First-principles data

pristine (-111) facet of m-ZrO<sub>2</sub>, surface Zr atom (bonded to 5 O, and to O of the adsorbate; 1.1 Å below the adsorbate-free surface's top heavy atom) beside intact adsorbed CF3COOH, areal coverage of 0.75 per square nanometer by PBEsol ΔSCF on r2SCAN+rVV10 geometries (remark: its lab check passed, but had no case like this; at best metastable, as a reacted form is lower; a bond of the surface opens; less sure for a transition metal in a compound) -> Zr 3d5/2 CLS relative to the substrate component -0.06 eV